Calculated properties

We ran GGA-PBEsol on CsRbBi₂H₂ (#1) and found that its energy of mixing from CsBiH and RbBiH in the C2/m structure is 3.173 meV/atom.